| compound | symmetry | method | result |
|---|---|---|---|
| K₂PaTe₃ | C2/m, No. 12 | r²SCAN+rVV10 | mean electron effective mass 21.00 m_e |
| CsCdZnF₆ | Imma, No. 74 | DFT-r2SCAN | formation energy -2.40 eV/atom |
| CuPtF₆ | Cc, No. 9 | DFT-r2SCAN | electron density of states mass 11 m_e; effective density of conduction states at 300 K 9.2e+20 per cm³; distance to the next conduction band of its spin 0.00 eV; distance to the conduction bottom of the other spin 1.23 eV; hole mass 31 m_e; hole density of states mass 14 m_e |
| SrMnI₄ | C2/m, No. 12 | DFT-HSE06 | sizes of the largest moments within atomic spheres (Mn) 4.65 μB |
| SrLa2Sn2 | P4/mbm | DFT-r2SCAN | unscreened plasma energy of free electrons 1.44 eV; least unscreened plasma energy over polarisations 1.02 eV; lowest plasmon 11.87 eV; sunlight absorbed by an opaque piece 49 %; daylight through a 10 nm film 26 %; width of hyperbolic range 0.00 eV |
| MnIn2SnO6 | R3 | r²SCAN+U | volume 12.4 Å³/atom |
| InTiTe2 | R3m | r²SCAN+rVV10 | states at the Fermi level 0.16 per eV per atom |
| Sr₄AgGa | P4/mmm, No. 123 | DFT-r2SCAN | net magnetic moment 0.00 μB/atom |
| NaCe(CO₃)₂ | Pmc2₁, No. 26 | r²SCAN+U | volume 11.8 Å³/atom |
| Co3Be2Si | P-3m1 | DFT-r2SCAN | absorption of a small sphere in water (400 to 700 nm) 16 μm²/μm³; absorption of a small sphere in water (700 to 1350 nm) 7.0 μm²/μm³ |
| Zr₂Pd₈Si | Immm, No. 71 | DFT-r2SCAN | nearest neighbours (Pd–Si) 2.30 Å; nearest neighbours (Pd–Pd) 2.76 Å; nearest neighbours (Zr–Pd) 2.78 Å |
| Ir₄PtGa₅ | P4/mmm, No. 123 | DFT-r2SCAN | reflectance (450 nm) 41 %; reflectance (550 nm) 49 %; reflectance (633 nm) 55 %; reflectance (650 nm) 56 % |
| LiAc₃Mn₂O₉ | P3̄m1, No. 164 | r²SCAN+U | electrons per atom (filled shells, Mn 3d) 4.8; band centre from the valence band top (filled shells, Mn 3d) -3.57 eV; electrons per atom (filled shells, Ac 6d) 1.0; band centre from the valence band top (filled shells, Ac 6d) -2.46 eV; electrons per atom (filled shells, Ac 5f) 0.4; band centre from the valence band top (filled shells, Ac 5f) -2.06 eV |
| Mg₆AuIn₂ | P6̄2m, No. 189 | DFT-r2SCAN | interband ε2 (0.5 eV) 78; interband ε2 (0.75 eV) 60; interband ε2 (1 eV) 48; interband ε2 (1.25 eV) 39; interband ε2 (1.5 eV) 49; interband ε2 (2 eV) 24 |
| C₄H₄KN₃O₅ | P2₁/c, No. 14 | r²SCAN+rVV10 | nearest neighbours (O–H) 0.97 Å; nearest neighbours (N–H) 1.07 Å; nearest neighbours (C–O) 1.23 Å; nearest neighbours (N–N) 1.31 Å; nearest neighbours (C–N) 1.34 Å; nearest neighbours (K–O) 2.74 Å |
| Fe3Al | Fm-3m | DFT-r2SCAN | plasma frequency 6.48 eV; rms Fermi velocity 4.01 ×10⁵ m/s; resistivity times mean free path 7.22 ×10⁻¹⁶ Ω m²; spin polarisation of current 75 % |